DFT results

| Compound | Symmetry | System | Theory | Result |
|---|---|---|---|---|
| MgNbRu2 | P4/mmm, No. 123 | (1 0 0) surface plane, terminated by a half layer of Ru, with MgNb beneath | r²SCAN | outward relaxation of surface Ru atoms relative to the slab center -0.29 Å |
| CrB-type ScGa | - | (1 1 0) surface plane, Ga-terminated, with Sc beneath | r²SCAN | outward relaxation of surface Ga atoms relative to the slab center -0.34 Å |
| orthorhombic caesium lead bromide | Pnma, No. 62 | (0 0 1) surface plane, Br-terminated, with Cs beneath | r2SCAN+rVV10 | outward relaxation of surface Br atoms relative to the slab center -0.02 Å |
| GaAlSe3 | Cc, No. 9 | (0 1 0) surface plane, AlSe2-terminated, with Ga2Se2 beneath | r2SCAN+rVV10 | outward relaxation of surface Al atoms relative to the slab center -0.45 Å |
| CaIrGe3 | I4mm, No. 107 | (1 0 0) surface plane, CaIrGe3-terminated, with CaIrGe3 beneath | r²SCAN | outward relaxation of surface Ir atoms relative to the slab center -0.17 Å; outward relaxation of surface Ca atoms relative to the slab center -0.31 Å |
| Co5PtS8 | F-43m, No. 216 | (1 1 0) surface plane, terminated by a half layer of S, with a half layer of Co, a half layer of S and Co3PtS4 beneath | r²SCAN | outward relaxation of surface S atoms relative to the slab center -0.09 Å |
| RhBi2 | P21/c | (010) surface, ending in Bi over Rh | r²SCAN | outward relaxation of surface Bi atoms relative to the slab center 0.01 Å |
| HoPtAl | Pnma | (100) surface, ending in Ho over Al | r²SCAN | outward relaxation of surface Ho atoms relative to the slab center -0.21 Å |
| trilithium niobate | P2/c, No. 13 | (1 0 -1) surface plane, Li3NbO4-terminated, with Li3NbO4 beneath | r²SCAN | outward relaxation of surface Nb atoms relative to the slab center -0.06 Å |
| D88 pentavanadium trisilicide | - | (0001) surface plane, terminated by a half layer of V, with V3Si3 beneath | r²SCAN | outward relaxation of surface V atoms relative to the slab center -0.06 Å |
| NaV3(PO4)3 | Ima2, No. 46 | (1 0 0) surface plane, terminated by a half layer of O, with a half layer of NaPO2, a half layer of O and VO2 beneath | r²SCAN | outward relaxation of surface O atoms relative to the slab center -0.11 Å |
| AlTaO4 | Pbcn | (110) surface, ending in O over Al | r²SCAN | outward relaxation of surface O atoms relative to the slab center 0.28 Å |
| In2BiSb | I-42d, No. 122 | (0 0 1) surface plane, terminated by a half layer of In, with BiSb beneath | r2SCAN+rVV10 | outward relaxation of surface In atoms relative to the slab center -1.45 Å |
| Cu2Mn3O8 | C2/m, No. 12 | (1 0 0) surface plane, Cu-terminated, with 2 O beneath | r2SCAN+U | outward relaxation of surface Cu atoms relative to the slab center -0.70 Å |
| Sc2(HPO3)3 | P63/m, No. 176 | (10-10) surface plane, H-terminated, with P beneath | r²SCAN | outward relaxation of surface H atoms relative to the slab center -0.69 Å |
| ZnMnCrS4 | Imma, No. 74 | (1 0 1) surface plane, terminated by a half layer of Mn, with Zn beneath | r²SCAN | outward relaxation of surface Mn atoms relative to the slab center -0.29 Å |
| HgCd5O6 | C2/m, No. 12 | (1 1 -1) surface plane, O-terminated, with 2 Cd beneath | r²SCAN | outward relaxation of surface O atoms relative to the slab center -0.13 Å |
| UCr2Al20 | Fd-3m, No. 227 | (1 1 0) surface plane, terminated by a half layer of CrAl, with 2 Al beneath | r²SCAN | outward relaxation of surface Cr atoms relative to the slab center 0.01 Å; outward relaxation of surface Al atoms relative to the slab center -0.32 Å |
| Ba2GeSb4S10 | P42/mbc | (101) surface, ending in half a plane of Ba over half a plane of S, half a plane of Ba and SbS | r2SCAN+rVV10 | outward relaxation of surface Ba atoms relative to the slab center -0.34 Å |
| Bi4Ge3O12 | I-43d | (100) surface, ending in half a plane of Ge over 2 O | r²SCAN | outward relaxation of surface Ge atoms relative to the slab center -0.17 Å |
| ditin trioxide | C2/m, No. 12 | (2 0 -1) surface plane, Sn-terminated, with O beneath | r2SCAN+rVV10 | outward relaxation of surface Sn atoms relative to the slab center -0.02 Å |
| Ta2PdS6 | C2/m | (40-1) surface, ending in S over S, Ta, S and Pd | r2SCAN+rVV10 | outward relaxation of surface S atoms relative to the slab center -0.66 Å |
| CaNi3O4 | Pm-3n, No. 223 | (1 1 1) surface plane, terminated by a half layer of Ca, with Ni3O4 beneath | r2SCAN+U | outward relaxation of surface Ca atoms relative to the slab center -0.09 Å |
| HfSe3 | Cmcm | (110) surface, ending in Se over Se and Hf | r2SCAN+rVV10 | outward relaxation of surface Se atoms relative to the slab center 0.26 Å |